Simulation summary

HfZrCl8 (P-1), -3.6% biaxial strain in the (100) plane, other dimensions held by HSE06@PBE → calculated minimum direct band gap 5.093 eV
TiMoN2 (P-3m1), at 15 GPa by GGA-PBEsol → average volume per atom 9.2 Å³/atom
SnSiC2 (P3m1) by HSE06@PBE → calculated minimum direct band gap 2.940 eV
GaInO2 (P4mm) by MACE-MPA-0 (machine-learned potential) (remark: doubtful: it includes the strain energy of another functional's geometry) → E_f -1.23 eV per atom